{"formula": "adsorbate-free (111) surface of CoSi2 with Si/Co/Si as its top three atomic layers", "case": "I atom (in HfI3; bonded to Hf, and to Si of the surface; one of 2 alike) of reacted HfI4 (split into HfI3 (on Co and Si) and I (on Co and Si)), at a coverage of 0.91/nm²", "xc": "r²SCAN on r²SCAN+rVV10 geometries", "remark": "other products may be lower", "ground-state Bader charge of I [e]": -0.42, "Bader atomic charge q(I) in the core-hole final state, hole charge counted [e]": 0.02, "screening electrons gained by the adsorbate with the core hole (Bader count, which overstates charge transfer)": 0.72}
{"formula": "AlRu", "sg": "Pm-3m, cubic", "case": "iodine trapped by the aluminum vacancy, I coordinated by 8 Ru and 6 Al", "xc": "r2SCAN", "I Bader charge [e]": 0.08, "V_Bader(I) [Å^3]": 16.2}
{"formula": "amorphous HfO2 bearing 6.7 OH groups per square nanometer", "case": "I atom (bonded to Si; accepting an H bond from O; one of 3 alike) of intact adsorbed SiI4, at a coverage of 0.84/nm²", "xc": "r²SCAN on r²SCAN+rVV10 geometries", "remark": "one small patch, and a learned potential made the glass; at best metastable, as a reacted form is lower", "ground-state Bader charge of I [e]": -0.50, "Bader atomic charge q(I) in the core-hole final state, hole charge counted [e]": 0.08, "screening electrons gained by the adsorbate with the core hole (Bader count, which overstates charge transfer)": 0.15, "initial-state I 3d5/2 CLS range over like atoms (max − min) [eV]": 0.14}
{"formula": "clean Si(100)-p(2×2) with buckled dimers", "case": "I atom (bonded to Ti) of intact adsorbed TiI4, at a coverage of 0.85/nm²", "xc": "r²SCAN on r²SCAN+rVV10 geometries", "remark": "at best metastable, as a reacted form is lower; a charge-transfer final state, so the main line may lie higher", "Bader atomic charge q(I) in the core-hole final state, hole charge counted [e]": 0.09, "screening electrons gained by the adsorbate with the core hole (Bader count, which overstates charge transfer)": 0.44}
{"formula": "amorphous Si2N2O terminated with 1.7 NH2, 3.4 OH and 3.4 NH per nm²", "case": "I atom (bonded to Hf; accepting an H bond from N; one of 3 alike) of intact adsorbed HfI4, at a coverage of 0.85/nm²", "xc": "r²SCAN on r²SCAN+rVV10 geometries", "remark": "one small patch, and a learned potential made the glass; the surface is metastable, as it has a lower form; a bond of the surface opens", "ground-state Bader charge of I [e]": -0.58, "Bader atomic charge q(I) in the core-hole final state, hole charge counted [e]": 0.08, "screening electrons gained by the adsorbate with the core hole (Bader count, which overstates charge transfer)": 0.11, "initial-state I 3d5/2 CLS range over like atoms (max − min) [eV]": 0.09}